Bi₈OsSb₃S₁₆Br₄ (C2/m, no. 12) by r²SCAN+rVV10 → ρ 6.63 g/cc, energy relative to the most stable decomposition products 63 meV atom⁻¹, cohesive energy of the solid 3.33 eV/atom
indium gallium zinc oxide (ZnInGaO₄) (P2₁/m, no. 11) by r²SCAN+rVV10 → ρ 6.42 g/cc, energy relative to the most stable decomposition products 20 meV atom⁻¹, cohesive energy of the solid 4.61 eV/atom [experimental value: ZnInGaO4 (R-3m): density = 6.1 g/cm³ (single crystal, epitaxial film, X-ray reflectivity)]
SrBe3O4 (P-62c) by r²SCAN → ρ 3.65 g/cc, energy relative to the most stable decomposition products -10 meV atom⁻¹, cohesive energy of the solid 6.06 eV/atom
SmSb₃Se₆ (P2₁/m, no. 11) by r²SCAN+rVV10 → ρ 5.85 g/cc, energy relative to the most stable decomposition products 8 meV atom⁻¹